{"formula": "monoclinic iron molybdenum silicide (FeMoSi2)", "sg": "P21", "xc": "PBEsol", "volume per atom [Å³ per atom]": 12.6}
{"formula": "cubic Lu-Y-Os-Mg compound LuYOsMg", "sg": "F-43m", "case": "[110] axis strained uniaxially by -0.8%", "xc": "PBEsol", "volume per atom [Å³ per atom]": 20.6}